Q: What does r2SCAN+rVV10 give for Pd2Au3In3 in Pbam?
A: The compression modulus is 134 GPa.

Task: estimate the r²SCAN result for HfNbB4 in Immm.
Answer: magnetization M 0.0 Bohr magnetons per atom

Task: estimate the r²SCAN result for AlAs (temperature: 600).
Answer: LTC in the direction of easiest heat flow at 600 K from the phonon Boltzmann equation at the r2SCAN level 40.67 W m⁻¹ K⁻¹, isotropic average of the lattice thermal conductivity tensor at 600 K without isotopic disorder (phonon Boltzmann equation, r2SCAN meta-GGA) 40.67 W m⁻¹ K⁻¹, four-phonon contribution to the total scattering rate of heat-carrying phonons at 600 K (BTE, r2SCAN) 29.0 %, phonon mean free path at 50% cumulative lattice thermal conductivity at 600 K (BTE, r2SCAN) 156.5 nm, κ_L along a at 600 K (BTE, r2SCAN) 40.67 W m⁻¹ K⁻¹ and κ_lat,b (600 K, BTE, r2SCAN) 40.67 W m⁻¹ K⁻¹

Q: What does r²SCAN give for a (10-11)-oriented surface of Mo3N2 in R-3m?
A: The surface energy γ is 2.6 J/m^2.

Q: What does HSE06 with independent particles, at long wavelengths give for YZr4O9 in P1?
A: The long-wavelength birefringence in the independent-particle approximation with HSE06 bands is 0.471 and the HSE06 independent-particle refractive index in the long-wavelength limit is 2.36.

Task: estimate the r²SCAN result for LaSc4Pd5 in P4/mmm.
Answer: ΔH_f -0.9 eV/atom

Task: estimate the r²SCAN result for Ca2AsI in R-3m.
Answer: LTC in the direction of easiest heat flow at 300 K from the phonon Boltzmann equation at the r2SCAN level 2.57 W m⁻¹ K⁻¹ and lattice thermal conductivity enhancement on isotopic purification at 300 K (r2SCAN) 0.47 %

Task: estimate the Meep, on r2SCAN with the gap of VASP's r2SCAN+rVV10 result for ordered In0.75Ga0.25P in P-43m (gap: own, wavelength: 193, period: 100, width: 30, height: 150).
Answer: extinction ratio of the wire grid at 193 nm 20.2 dB and 193 nm transmittance as a wire-grid polarizer 36 %

Task: estimate the r²SCAN result for TiTaN in P3m1.
Answer: mass density 10.52 g/cm³, E_compound − E_competing phases 42 meV per atom, E_coh 7.08 eV/atom and total DOS at the Fermi energy 0.26 per eV per atom

Q: What does r2SCAN+U give for BiCu3Co4O12 in Im-3?
A: The wavenumber of the strongest IR band is 607 cm-1, the maximum IR mode intensity is 4474 km/mol per formula unit, the volume-normalized sum of all IR mode intensities is 48.31 km/mol per Å³, the fraction of the total IR intensity in the strongest line is 51 % and the highest Γ-point phonon frequency without LO–TO splitting is 683 cm-1.

Q: What does r2SCAN, from the optical spectrum give for eta2-CuAl in C2/m?
A: The ħω_p (Drude) is 6.81 eV.

Q: What does HSE06 give for BaSrLaBiO6 in P-1 (remark: with a line 84% as strong at 296 cm⁻¹)?
A: The position of the strongest IR peak (HSE06) is 521 cm-1.